Calculations on La₂CuGaSi in Cmcm, #63 with r2SCAN yield a transport spin polarization (negative if minority spins dominate) of 0.0 %.